| Formula | Symmetry | Case | Method | Remark | Result |
|---|---|---|---|---|---|
| β-trisilicon tetranitride | P6_3/m, no. 176 | complex of substitutional titanium on the silicon site and substitutional carbon on the nitrogen site (Ti_Si–C_N), N site (3 × Si, 1.73–1.74 Å), q = -1 | r2SCAN meta-GGA | such values missed their lab check | initial-state chemical shift of the N 1s binding energy with respect to the defect-free host, averaged over 2 atoms located 3.5 Å from the center of the defect -0.60 eV; initial-state chemical shift of the N 1s binding energy with respect to the defect-free host, averaged over 2 atoms located 3.6 Å from the center of the defect -0.59 eV; initial-state N 1s core-level shift ΔE_B with respect to the perfect crystal for the atom at 3.9 Å from the defect centre -0.21 eV |
| wurtzite GaN | P63mc | Zn on Ga's site next to a vacancy of N, charge +2 | r2SCAN meta-GGA | such values missed their lab check | initial-state chemical shift of the N 1s binding energy with respect to the defect-free host, averaged over 3 atoms located 2.4 Å from the center of the defect 0.43 eV; initial-state chemical shift of the N 1s binding energy with respect to the defect-free host, averaged over 3 atoms located 3.4 Å from the center of the defect 1.08 eV; initial-state chemical shift of the N 1s binding energy with respect to the defect-free host, averaged over 2 atoms located 3.9 Å from the center of the defect 1.05 eV; initial-state chemical shift of the N 1s binding energy with respect to the defect-free host, averaged over 2 atoms located 4.2 Å from the center of the defect 1.10 eV |
| aluminium nitride (AlN) | - | complex of substitutional oxygen on the nitrogen site and substitutional boron on the aluminum site (O_N–B_Al), in the q = -1 charge state | r2SCAN meta-GGA | such values missed their lab check | initial-state N 1s core-level shift ΔE_B with respect to the perfect crystal for the atom at 5.2 Å from the defect centre -0.54 eV |
| disilicon dinitride oxide (Si2N2O) | Cmc2_1, no. 36 | complex of a hydrogen interstitial and an oxygen-site vacancy (H_i–V_O), in the q = -1 charge state | r2SCAN meta-GGA | such values missed their lab check | initial-state N 1s core-level shift ΔE_B with respect to the perfect crystal for the atom at 2.3 Å from the defect centre -0.99 eV; initial-state N 1s core-level shift ΔE_B with respect to the perfect crystal for the atom at 2.5 Å from the defect centre -0.96 eV; initial-state N 1s core-level shift ΔE_B with respect to the perfect crystal for the atom at 2.7 Å from the defect centre -0.49 eV; initial-state N 1s core-level shift ΔE_B with respect to the perfect crystal for the atom at 2.8 Å from the defect centre -0.53 eV; initial-state N 1s core-level shift ΔE_B with respect to the perfect crystal for the atom at 3.0 Å from the defect centre -1.27 eV; initial-state N 1s core-level shift ΔE_B with respect to the perfect crystal for the atom at 3.2 Å from the defect centre -0.64 eV |